DFT results

DFT (r2SCAN) predicts that As substituting for Si at the (211) twin boundary in C11b WSi2 (substituting on the most compressed Si site, one solute atom per 0.85 nm²) (remark: not checked against measurements) has a segregation energy from a substitutional site in bulk WSi2 (negative if bound) of 0.02 eV.
r2SCAN with HSE06 band edges predicts that a Re-on-In substitution (Re(In)) in InAl₇N₈ (space group Cm) (chemically ordered alloy) (remark: spin-orbit coupling matters here, and is left out; less sure for a partly filled d or f shell; a charge may not be stable; an unsure finite-size correction; the host's gap may be too narrow) has a transition level above valence band (+4/+3) of 0.22 eV and a transition level below conduction band (+4/+3) of 4.31 eV.
LC-ωPBE-D3(BJ)/SMD//B3LYP-D4 predicts that the oxidation of the Si-Si bond in the silicon cluster model Si(SiH₃)F₂-SiH₃ by H₂O₂ in aqueous solution (extra explicit H2O: 2, etchant: 1 mol/L, reaction type: multistep oxidation) (remark: this method missed its lab check; the change with temperature is unreliable) has a log10 of the Eyring rate per bond in s⁻¹ (80 °C, 1 mol/L of etchant) of 0.0.
ωB97M-V//ωB97X-D3(BJ) gives the gas-phase dissociation WCl5(thf) → WCl4(thf) + Cl (thf: tetrahydrofuran) (remark: not checked against measurements) a bond dissociation energy at 0 K of 2.64 eV.